Computed values

Calculations on the (30-31) surface of SrPd3In2 (P6/mmm) with r2SCAN yield a γ_surf of 1.05 J m-2.
Calculations on the orthorhombic Ga9 Lu3 Os2(100) surface (Immm) with r2SCAN yield a work function Φ of 4.38 eV.
Calculations on orthorhombic Al1 Ga1 O4 Zn1 (Imma) with r2SCAN yield a theoretical energy band gap of 3.89 eV.
Calculations on monoclinic N3 Sr1 W1 (P21/c) with the study of doping limits (r2SCAN, against HSE06's band edges) yield a p-type doping limit relative to the valence band maximum of 0.56 eV and an n-type Fermi-level pinning position below the conduction band edge of -0.19 eV.